First-principles data

| Compound | Case | Theory | Result |
|---|---|---|---|
| gaseous TeMe(SH) | - | PBE0-D3(BJ) | Te-C distance (centre to ligand) 2.138 Å; Te-S distance (centre to ligand) 2.377 Å; intrinsic atomic orbital charge on the central Te 0.30 e; Bader charge on the central Te 0.50 e |
| gaseous Te(iBu)Cl | - | PBE0-D3(BJ) | Te-C distance (centre to ligand) 2.139 Å; Te-Cl distance (centre to ligand) 2.341 Å; intrinsic atomic orbital charge on the central Te 0.43 e; Bader charge on the central Te 0.63 e |
| gaseous Te(tBu)F | name: (tert-butyl)fluorotellurium | ωB97X-D3(BJ) | Te-C distance (center to ligand) 2.138 Å; Te-F distance 1.923 Å; C-Te-F angle 94 degrees |
| gaseous Te(tBu) | name: (tert-butyl)tellurium | ωB97X-D3(BJ) | Te-C distance (center to ligand) 2.158 Å |
| gaseous TeMe(NHMe) | - | PBE0-D3(BJ) | Te-C distance (centre to ligand) 2.145 Å; Te-N distance (centre to ligand) 2.012 Å; intrinsic atomic orbital charge on the central Te 0.45 e; Bader charge on the central Te 0.67 e |
| gaseous Te(CF3)Cl⁻ | doublet, anion of: chloro(trifluoromethyl)tellurium | ωB97X-D3(BJ) | Te-C distance 2.203 Å; Te-Cl distance 2.732 Å; C-Te-Cl angle 141 degrees |
| gaseous Te(tBu)F⁺ | doublet, cation of: (tert-butyl)fluorotellurium | ωB97X-D3(BJ) | Te-C distance (center to ligand) 2.132 Å; Te-F distance 1.857 Å; C-Te-F angle 96 degrees |
| gaseous Te(CF3)2 | - | PBE0-D3(BJ) | Te-C distance (centre to ligand) 2.179 Å; intrinsic atomic orbital charge on the central Te 0.30 e; Bader charge on the central Te 0.58 e |